Simulation summary

[Zr(C$_6$H$_{10}$NO$_4$)(OH)(H$_2$O)$_2$] in water, capped octahedral, singlet, ligand bound by 2 alcohol O, 1 amine N and 1 carboxyl O; ligand, in any protonation state: bicinate by ωB97M-V/SMD//B3LYP-D4 with no outer waters → lowest Wiberg bond order from Zr to the ligand's alcohol O 0.72, highest Wiberg bond order from Zr to the ligand's alcohol O 0.82, Wiberg bond order from Zr to the ligand's carboxyl O 0.49, Wiberg bond order from Zr to the ligand's amine N 0.30, Wiberg bond order from Zr to hydroxide 0.70, lowest Wiberg bond order from Zr to water 0.26
zincblende GaAs, complex formed by an As-on-Ga antisite and a substitutional B impurity at the Ga site, charge +1, spin 1/2, about Cs symmetry, nucleus: As with 1 B at 2.13 Å, 2 Ga at 2.51 Å and 1 As at 2.65 Å, with the most spin by PBEsol on HSE06 geometries (remark: the isotropic part lacks core polarization; in a test radical the isotropic part was over 25% off the all-electron value) → isotropic ⁷⁵As hyperfine coupling a 234 MHz, axial ⁷⁵As hyperfine coupling b (A∥ = a + 2b) 75.5 MHz